Crystal	Symmetry	Case	Functional	Remark	DOS near EF (about ±0.4 eV) [states/eV per atom]
Mo6SbS8	R-3	Cl substituting for S (next to 4 Mo), 12.5% Cl	r²SCAN	doubtful: the average over energy may be far from the value at the Fermi level itself, and can even change the other way	0.129